Computed values

Ag2FeCl4 [I-42m] was studied in r2SCAN+U+rVV10, where its maximum atomic magnetic moment μ_max equals 3.51 μ_B, its saturation magnetisation μ_0M_s equals 0.00 T and its energy by which FM order is favored over the best competing order equals -1 meV per magnetic atom.
Within DFT (PBE), NiCl3 [Fdd2] is found to have a magnetization M of 0.00 Bohr magnetons per atom.
Within r2SCAN meta-GGA, ordered ThSe0.5S1.5 [Pmc2_1] is found to have an enthalpy of formation of -2.26 eV per atom.
Within HSE06 hybrid DFT, Zn3As2 [P42/nmc] is found to have an enthalpy of formation of -0.23 eV per atom. As measured, Zn3As2 (phase not stated) has a formation enthalpy of -133.89 kJ/mol (single crystal, 298.15 K).
Within r2SCAN meta-GGA, CeCoSi [P4/nmm] is found to have a density ρ of 6.73 g/cm3 and a cohesive energy Ec of 5.09 eV per atom.
LiNi3Fe2O8 [Cm] was studied in r2SCAN meta-GGA, where its enthalpy of formation equals -1.41 eV per atom.
Within HSE06 hybrid DFT, K2RhS2 [Immm] is found to have a volume per atom of 24.4 A^3/atom.
CsTl3F4 [R3m] was studied in r2SCAN meta-GGA, where its magnetization M equals 0.00 Bohr magnetons per atom.
BaCuTeF [P4/nmm] was studied in r2SCAN+rVV10, where its magnetization M equals 0.00 Bohr magnetons per atom.
BiFeO3 [R3m] was studied in r2SCAN+U, where its enthalpy of formation equals -1.51 eV per atom.
NaMoOCl5 [P1] was studied in r2SCAN+rVV10, where its enthalpy of formation equals -1.45 eV per atom.
Ni2RuSe6 [P2_1/c] was studied in r2SCAN meta-GGA, where its density ρ equals 6.89 g/cm3, its energy above the lowest-energy combination of other phases equals 13 meV atom⁻¹ and its cohesive energy Ec equals 3.80 eV per atom.
Within HSE06 hybrid DFT, LaInTe2 [Amm2] is found to have a computed minimum direct band gap of 0.62 eV, a density ρ of 6.77 g/cm3 and an energy above the lowest-energy combination of other phases of -18 meV atom⁻¹.
Within HSE06 hybrid DFT, sodalite-type SiO2 is found to have a computed energy band gap of 7.17 eV. Experimentally, SiO2 (phase not stated) has a band gap of 9.0 eV (indirect).
SrFe5NbO11 [P6_3mc] was studied in r2SCAN+U, where its volume per atom equals 11.3 A^3/atom.
Within r2SCAN+rVV10, TlTeBrCl6 [P3m1] is found to have a computed energy band gap of 2.37 eV.